{"compound": "CuBSeS", "space_group": "Cc, No. 9", "system": "p-type carriers", "method": "r2SCAN + SOC", "maximum power factor divided by relaxation time at 300 K with a Seebeck coefficient magnitude of at least 100 μV/K [×10¹⁰ W/(m K² s)]": 5.7}